[HSE06 ΔSCF on r2SCAN geometries] bixbyite In2O3, Mo–O complex (Mo_In–O_i), charge +3, on the In site with 6 O at 2.13 to 2.23 Å, atom: Mo with 7 O at 1.84 to 2.10 Å, part of the defect (remark: such values missed their lab check, which had only other elements): Mo 3d core-level binding energy shift relative to substitutional Mo on the In site in charge state +3 = 0.00 eV
[r2SCAN ΔSCF] 2H-MoS2 (space group P6_3/mmc), C–Re complex (CS–ReMo), 2H polytype, at the measured lattice, charge +1, atom: Mo with 1 C at 2.01 Å and 5 S at 2.41 to 2.44 Å, 2.0 Å from the defect (remark: such values missed their lab check, which had only other elements): Mo 3d core-level shift relative to the perfect crystal = 0.30 eV, initial-state term of ΔEB(Mo 3d) (defective minus perfect crystal) = 0.29 eV, final-state contribution to the Mo 3d core-level shift relative to the perfect crystal = 0.01 eV